DFT results

According to the study of a defect (r2SCAN, against HSE06's band edges), Pb incorporated on the P sublattice in cubic Al₃InP₄ (P-43m) has a formation energy of the defect with the Fermi level at mid-gap, under growth conditions that favour it of 2.67 eV.
At the r2SCAN level, the (112) surface of Hf3Be2B4 (C2/m) shows a work function Φ of 4.2 eV.
At the r2SCAN+rVV10 level, a rhombohedral Rh₃Se₈(11-20) slab (R-3) shows a surface energy γ of 1.0 J/m^2.
According to HSE06, trigonal CaCd₄S₅ (P3m1) has a calculated Eg (direct) of 2.30 eV and a calculated band gap including spin-orbit coupling of 2.28 eV.